Calculated properties

Compound; Space group; Theory; Result
Ag8Rh; I4/mmm, No. 139; r2SCAN; E_f 0.08 eV per atom
AlCuTeS; Cc, No. 9; r2SCAN; "crystallographic density D_x 4.62 g cm⁻³; energy relative to competing phases 45 meV/atom; cohesive energy of the solid 3.83 eV per atom"